First-principles data

At the PBE0@PBE level, Ag2ClBr (R-3m) (+1.5% biaxial strain in the (0001) plane) shows a calculated band gap of 2.83 eV.